Simulation summary

| Crystal | Symmetry | Method | DOS at the Fermi level [per eV per atom] |
|---|---|---|---|
| MgCr2Ir3 | P4/mmm | DFT-r2SCAN | 0.68 |
| orthorhombic Ba₂Rh₅Ga₄ | Fmmm | DFT-r2SCAN | 0.45 |
| NiPt | R-3m | DFT-r2SCAN | 0.61 |
| hexagonal HfAu₆Zn₆ | P6/mmm | DFT-r2SCAN | 0.21 |
| orthorhombic CaMg₇Ni₅ | Imm2 | DFT-r2SCAN | 0.50 |
| CaIrGeSi2 | I4mm | DFT-r2SCAN | 0.35 |
| orthorhombic ScAu₄In | Cmmm | DFT-r2SCAN | 0.35 |
| orthorhombic Tm₅Sb₃ | Pnma | r2SCAN+rVV10 | 0.62 |
| tetragonal TiFe₄Al₃ | P4/mmm | DFT-r2SCAN | 0.43 |
| Ba2Pd6InSi | R-3m | DFT-r2SCAN | 0.77 |
| Sr2PdH6 | I4/mmm | DFT-r2SCAN | 0.067 |
| tetragonal Fe₅Ni₄ | I4/mmm | DFT-r2SCAN | 0.75 |